First-principles data

copper indium aluminum oxide (Cu$_2$InAlO$_4$) in Imm2, #44, (100)-plane biaxial strain: -1% by GGA-PBE (remark: doubtful) → hole effective mass m$_h$* harmonically averaged over directions 3.141 m₀
Li$_5$ScN$_2$Te in P4/mmm, #123 by LDA (remark: doubtful) → DOS near E$_F$ (about ±0.2 eV) 0.070 states/eV per atom
SnGe$_2$S$_3$ in Cm, #8 by r²SCAN → cell volume per atom 23 A^3/atom
platinum palladium silicide (PtPdSi$_2$) in Pmn2$_1$, #31, (001)-plane biaxial strain: -2% by GGA-PBE → DOS near E$_F$ (about ±0.2 eV) 0.256 states/eV per atom, strain energy per atom 9.465 meV per atom, mean in-plane normal stress in the tension-positive convention -5.067 GPa